DFT results

Within r²SCAN, GdMg₃Tl₄ (space group P4/mmm) is found to have a largest atomic magnetic moment of 7.37 Bohr magnetons, a μ_0M of 0.00 T, a magnitude of the spin polarization at the Fermi level of 0.0 % and an energy by which FM order is favored over the best competing order of -1 meV per magnetic atom.

Within r²SCAN, cadmium selenite (space group P2₁/c) is found to have a heat of formation of -1.12 eV atom⁻¹. When CdSeO3 (phase not stated) is measured, the formation enthalpy is -575.3 kJ/mol.